DFT results

Q: What does optB88-vdW give for a (10-10)-oriented surface of hexagonal Li1 Ta1 Zr1 in P6_3/mmc (film thickness 12.4 Å)?
A: The electron work function is 2.98 eV.

Q: What does r2SCAN+rVV10 give for Cd incorporated on the Mg sublattice in orthorhombic B4 Hf1 Mg1 in Pmmm (site fraction 1/4) (remark: doubtful: it includes the strain energy of another functional's geometry)?
A: The substitutional energy is 2.49 eV.